- Pd2Si (P-62m), randomly placed Pd atoms on Si sites, 5.8 per 100 lattice sites, or 17% of the Si sites: DFT-PBEsol (remark: many defects may have changed form on relaxing) smallest nearest-neighbour separation between silicon atoms 2.93 Å, shortest Si–Pd distance 2.26 Å, smallest nearest-neighbour separation between palladium atoms 2.52 Å
- hexagonal pentatitanium trisilicide (P6_3/mcm, #193), randomly distributed Ti vacancies, defect-to-lattice-site ratio 6.2:100, corresponding to 10% of the titanium positions: DFT-PBEsol smallest nearest-neighbour separation between silicon atoms 2.65 Å, shortest Si–Ti distance 2.48 Å, smallest nearest-neighbour separation between titanium atoms 2.49 Å